{"formula": "Se vacancy with added N near the interface of amorphous HfO2 on monolayer WSe2", "case": "at a depth of 1.6 Å in single-layer WSe2 from interface 1", "xc": "HSE06+D3(BJ)", "remark": "one site in one model; one charge is only metastable; this method missed its lab check", "E_t − E_V (+1/0, ML WSe2) [eV]": -0.15}